Calculated properties

ScNbSi$_{2}$ (Pmn2$_{1}$) by PET-OMat-S (machine-learned potential) -> lowest optical phonon at the zone centre (negative if imaginary) 142.4 cm⁻¹
Pb$_{2}$SnSe$_{2}$Te (Imm2) by PET-OMat-S (machine-learned potential) -> lowest optical phonon at the zone centre (negative if imaginary) -66.43 cm⁻¹
MnFeNi$_{2}$ (Pmmm) by PET-OMat-S (machine-learned potential) -> lowest optical phonon at the zone centre (negative if imaginary) 144.6 cm⁻¹
Ti$_{2}$HfCN$_{2}$ (Imm2) by PET-MAD-S 1.6 (machine-learned potential) -> lowest optical phonon at the zone centre (negative if imaginary) 165.5 cm⁻¹
InGaSSe (P6$_{3}$mc) by MACE-MPA-0+D3(BJ) (machine-learned potential) -> lowest optical phonon at the zone centre (negative if imaginary) 20.21 cm⁻¹
Au2InSnBi2 (R3m) by SevenNet-0 (machine-learned potential) -> lowest optical phonon at the zone centre (negative if imaginary) 24.98 cm⁻¹
PtCdAl4 (R-3m) by PET-OMat-S (machine-learned potential) -> lowest optical phonon at the zone centre (negative if imaginary) 57.35 cm⁻¹
TaMoC$_{2}$ (P-6m2) by MACE-MPA-0 (machine-learned potential) -> lowest optical phonon at the zone centre (negative if imaginary) 140.3 cm⁻¹